Calculated properties

r2SCAN+U+rVV10 run on gadolinium cuprate in I4/mmm, #139 finished: ρ = 8.29 g/cm^3, energy above the convex hull of competing phases = -9 meV/atom
r2SCAN run on Sr4Ir6O19 in I23 finished: ρ = 7.53 g/cm^3, energy above the convex hull of competing phases = -16 meV/atom, cohesion energy = 5.14 eV atom⁻¹, total density of states (TDOS) at E_F = 0.20 per eV per atom
r2SCAN run on Tl2AlF5 in P4/mmm, #123 finished: ρ = 6.06 g/cm^3, energy above the convex hull of competing phases = 12 meV/atom, cohesion energy = 4.44 eV atom⁻¹
r2SCAN run on K2Y2Sc10Ge3S12 in C2/m finished: ρ = 3.42 g/cm^3, cohesion energy = 5.26 eV atom⁻¹, total density of states (TDOS) at E_F = 0.146 per eV per atom
r2SCAN+rVV10 run on Mg2SiSb2Te in I-4m2, #119 finished: ρ = 4.00 g/cm^3, energy above the convex hull of competing phases = 139 meV/atom, cohesion energy = 3.10 eV atom⁻¹
r2SCAN+rVV10 run on La2GeS in R-3m, #166 finished: ρ = 5.63 g/cm^3, energy above the convex hull of competing phases = 37 meV/atom, cohesion energy = 5.62 eV atom⁻¹, total density of states (TDOS) at E_F = 0.23 per eV per atom
r2SCAN run on SrLaAlTiO6 in I-4, #82 finished: ρ = 5.80 g/cm^3, cohesion energy = 6.63 eV atom⁻¹
r2SCAN+rVV10 run on NaSnP in Pnma, #62 finished: ρ = 3.86 g/cm^3, energy above the convex hull of competing phases = 114 meV/atom, cohesion energy = 3.00 eV atom⁻¹
r2SCAN run on Sc3Al2N2 in R-3m, #166 finished: ρ = 3.42 g/cm^3, energy above the convex hull of competing phases = 170 meV/atom, cohesion energy = 5.42 eV atom⁻¹, total density of states (TDOS) at E_F = 0.49 per eV per atom
r2SCAN+rVV10 run on Sc4Cr5Re2O28 in P1, #1 finished: ρ = 3.38 g/cm^3, energy above the convex hull of competing phases = 18 meV/atom, cohesion energy = 5.66 eV atom⁻¹
r2SCAN run on K4BaSrO4 in P-3m1, #164 finished: ρ = 3.58 g/cm^3, energy above the convex hull of competing phases = 76 meV/atom, cohesion energy = 3.63 eV atom⁻¹
r2SCAN run on InZr2N2 in R3m finished: ρ = 7.02 g/cm^3, energy above the convex hull of competing phases = 149 meV/atom, cohesion energy = 6.08 eV atom⁻¹, total density of states (TDOS) at E_F = 0.41 per eV per atom
r2SCAN run on Co2NiPt3 in Cmmm, #65 finished: ρ = 15.82 g/cm^3, cohesion energy = 5.33 eV atom⁻¹
revTPSS run on Cu2Sb-type manganese aluminum germanide finished: ρ = 5.93 g/cm^3, total density of states (TDOS) at E_F = 0.33 per eV per atom; vs measured: density = 5.65 g/cm³ (tetragonal)
r2SCAN run on RhIr4Cd2SiB2 in P4/mbm, #127 finished: ρ = 14.53 g/cm^3, cohesion energy = 5.64 eV atom⁻¹, total density of states (TDOS) at E_F = 0.139 per eV per atom
r2SCAN run on Fe6Sb3As in P63/m, #176 finished: ρ = 7.39 g/cm^3, energy above the convex hull of competing phases = 121 meV/atom, cohesion energy = 3.76 eV atom⁻¹, total density of states (TDOS) at E_F = 0.58 per eV per atom
r2SCAN run on Tm8Te in P-62m, #189 finished: ρ = 9.25 g/cm^3, total density of states (TDOS) at E_F = 0.88 per eV per atom
r2SCAN run on Ag4Cd2Al3 in Amm2, #38 finished: ρ = 7.74 g/cm^3, energy above the convex hull of competing phases = 87 meV/atom, cohesion energy = 2.67 eV atom⁻¹, total density of states (TDOS) at E_F = 0.27 per eV per atom
r2SCAN run on Pt2BiSb3 in R-3 finished: ρ = 11.29 g/cm^3, energy above the convex hull of competing phases = 19 meV/atom, cohesion energy = 3.99 eV atom⁻¹, total density of states (TDOS) at E_F = 0.14 per eV per atom
r2SCAN run on Mn4NiSb2 in I4/mcm, #140 finished: ρ = 6.85 g/cm^3, energy above the convex hull of competing phases = 44 meV/atom, cohesion energy = 3.43 eV atom⁻¹, total density of states (TDOS) at E_F = 0.19 per eV per atom
r2SCAN+rVV10 run on In2Al4As6H in P1 finished: ρ = 4.51 g/cm^3, cohesion energy = 3.49 eV atom⁻¹, total density of states (TDOS) at E_F = 0.272 per eV per atom
PBEsol run on CrB-type yttrium monosilicide finished: ρ = 4.61 g/cm^3, energy above the convex hull of competing phases = -89 meV/atom, total density of states (TDOS) at E_F = 0.53 per eV per atom; vs measured: density = 4.54 g/cm³ (BCr type)
r2SCAN+U run on Cu6Ge5O14(CO4) in P-1, #2 finished: ρ = 3.60 g/cm^3, energy above the convex hull of competing phases = 100 meV/atom
r2SCAN run on NiPt3Zn4 in I4/mmm, #139 finished: ρ = 13.80 g/cm^3, energy above the convex hull of competing phases = 20 meV/atom, cohesion energy = 3.97 eV atom⁻¹, total density of states (TDOS) at E_F = 0.25 per eV per atom